According to r²SCAN-D4/SMD//B3LYP-D4, Si-Si oxidation in the Si(OH)<sub>2</sub>F-SiH<sub>3</sub> silicon cluster model by H<sub>2</sub>O<sub>2</sub>(aq) (3 further explicit waters, etchant at 1 mol/L, multistep oxidation) (remark: this method missed its lab check; in ωB97M-V/SMD it lies below a neighboring minimum, so is no barrier from that side) has a Gibbs energy of the first transition state relative to the separated reactants (Si-O forms and H transfer, 25 °C) of 33.5 kJ/mol.
At the ωB97M-V/SMD//B3LYP-D4 level, the aqueous cleavage of the Ge-Ge bond of GeH3-GeH3 (a cluster model of germanium) by HF2⁻ (3 further explicit waters, etchant at 1 mol/L, direct path with no adduct) (remark: this method missed its lab check; no saddle was found, so a constrained structure stands in for it) shows a Gibbs energy of the first transition state relative to the separated reactants (Ge-F forms and Ge-Ge breaks, 25 °C) of 145.1 kJ/mol.
At the r²SCAN-D4/SMD//B3LYP-D4 level, the reaction in which aqueous H<sub>2</sub>O<sub>2</sub> oxidizes the silicon–silicon bond of the SiH<sub>2</sub>(OH)-Si(SiH<sub>3</sub>)(GeH<sub>3</sub>)<sub>2</sub> cluster model for SiGe (3 further explicit waters, etchant at 1 mol/L, multistep oxidation) (remark: this method missed its lab check; in ωB97M-V/SMD it lies below a neighboring minimum, so is no barrier from that side) shows a Gibbs energy of the first transition state relative to the separated reactants (Si-O forms and 2 H transfers, 25 °C) of 62.1 kJ/mol and a Gibbs energy of the second transition state relative to the separated reactants (2 H transfers, 25 °C) of 57.8 kJ/mol.
According to ωB97M-V/C-PCM//B3LYP-D4, the aqueous cleavage of the Si-N bond of Si(NHSiH3)2(NH2)-NHSiH3 (a cluster model of silicon nitride) by acid hydrolysis with H3O⁺ (3 further explicit waters, etchant at 1 mol/L, associative path) (remark: this method missed its lab check; no saddle was found, so a constrained structure stands in for it) has a Gibbs energy of the first transition state relative to the separated reactants (Si-O forms, 25 °C) of 14.1 kJ/mol.
According to ωB97M-V/C-PCM//B3LYP-D4, the cleavage of the Si–O bond in the borosilicate glass model cluster SiF<sub>3</sub>–OB(OH)<sub>2</sub> by aqueous F⁻ (3 further explicit waters, etchant at 1 mol/L, associative path) (remark: this method missed its lab check; no saddle was found, so a constrained structure stands in for it) has a Gibbs energy of the first transition state relative to the separated reactants (Si-F forms, 25 °C) of 19.3 kJ/mol.
At the ωB97M-V/C-PCM//B3LYP-D4 level, the Cl<sub>2</sub>-induced oxidation in water of the Ga–P linkage in a Ga(OH)<sub>2</sub>(H<sub>2</sub>O)–PH<sub>2</sub> cluster representing GaP (3 further explicit waters, etchant at 1 mol/L, multistep oxidation) (remark: this method missed its lab check; no saddle was found, so a constrained structure stands in for it; includes the metal's uptake of water; the metal may hold too few waters) shows a Gibbs energy of the first transition state relative to the separated reactants (P-Cl forms and Cl-Cl breaks, 25 °C) of 0.7 kJ/mol and a Gibbs energy of the second transition state relative to the separated reactants (P-Cl forms, 25 °C) of -203.7 kJ/mol.
At the PBE0-D3(BJ)/SMD//B3LYP-D4 level, the aqueous cleavage of the Si-O bond of SiF3-OSi(OH)3 (a cluster model of SiO2) by F⁻ (3 further explicit waters, etchant at 1 mol/L, associative path) (remark: this method missed its lab check; no saddle was found, so a constrained structure stands in for it; in ωB97M-V/SMD it lies below a neighboring minimum, so is no barrier from that side) shows a Gibbs energy of the first transition state relative to the separated reactants (Si-F forms, 25 °C) of 4.9 kJ/mol.
According to PBE0-D3(BJ)/SMD//B3LYP-D4, the aqueous cleavage of the Si-Ge bond of SiH2(GeH3)-GeH3 (a cluster model of SiGe) by HCl (3 further explicit waters, etchant at 1 mol/L, its parts already together, direct path with no adduct) (remark: this method missed its lab check; no saddle was found, so a constrained structure stands in for it) has a Gibbs energy of the first transition state relative to the separated reactants (Si-Cl forms and Si-Ge breaks, 25 °C) of 118.2 kJ/mol.